Computed values

According to ωB97M-V//ωB97X-D3(BJ), the reaction IrCl₂Br(g) → IrClBr(g) + Cl(g) (remark: not checked against measurements) has a ΔE_diss(0 K) of 2.41 eV.

According to r²SCAN-D4//ωB97X-D3(BJ), the reaction InF₂Br(g) → InF₂(g) + Br(g) (remark: not checked against measurements) has a ΔE_diss(0 K) of 3.09 eV.

At the r²SCAN-D4//ωB97X-D3(BJ) level, the gas-phase dissociation ZnMe(OSiH3) → ZnMe + SiH3O (remark: not checked against measurements) shows a ΔE_diss(0 K) of 4.49 eV.

At the ωB97M-V//ωB97X-D3(BJ) level, the reaction MoOF₃(g) → MoF₃(g) + O(g) (remark: not checked against measurements) shows a ΔE_diss(0 K) of 5.80 eV.

According to CCSD(T)//ωB97X-D3(BJ), the gas-phase dissociation EtCOMe → CH3C(O)CH2 + CH3 (parent molecule: 2-butanone) (remark: not checked against measurements) has a ΔE_diss(0 K) of 3.58 eV.

According to ωB97M-V//ωB97X-D3(BJ), the gas-phase dissociation Ru(PhEt)(dmbd) → Ru(PhEt) + dmbd (PhEt: ethylbenzene, dmbd: 2,3-dimethylbutadiene) (remark: not checked against measurements) has a ΔE_diss(0 K) of 3.54 eV.

According to B2GP-PLYP-D3(BJ)//ωB97X-D3(BJ), the loss of PF₃ from Mo(CO)₄(PF₃) to give Mo(CO)₄ in the gas phase (remark: not checked against measurements) has a ΔE_diss(0 K) of 1.65 eV.

At the r²SCAN-D4//ωB97X-D3(BJ) level, the reaction CFBrI(g) → CBrI(g) + F(g) (remark: not checked against measurements) shows a ΔE_diss(0 K) of 4.44 eV.

At the B2GP-PLYP-D3(BJ)//ωB97X-D3(BJ) level, the gas-phase dissociation PhEt → CH2Ph + CH3 (parent molecule: ethylbenzene) (remark: not checked against measurements; spin-contaminated) shows a ΔE_diss(0 K) of 3.36 eV.

At the PBE0-D3(BJ)//ωB97X-D3(BJ) level, the loss of SiCl₃ from Ge(SiCl₃)Cl₃ to give GeCl₃ in the gas phase (remark: not checked against measurements) shows a ΔE_diss(0 K) of 2.83 eV.

At the ωB97M-V//ωB97X-D3(BJ) level, the gas-phase dissociation AcOH → CH2C(O)OH + H (parent molecule: acetic acid) (remark: not checked against measurements) shows a ΔE_diss(0 K) of 4.18 eV.

At the PBE0-D3(BJ)//ωB97X-D3(BJ) level, the reaction SnBr₂I(g) → SnBr₂(g) + I(g) (remark: not checked against measurements) shows a ΔE_diss(0 K) of 1.00 eV.